* RuNiSi₂ [No. 123], (110) slab, t_film = 8.2 Å: PBEsol surface formation energy 1.3 J m⁻²
* In₂Al₃As₄Sb [No. 8]: PBE+D4 computed occupied-unoccupied gap 0.136 eV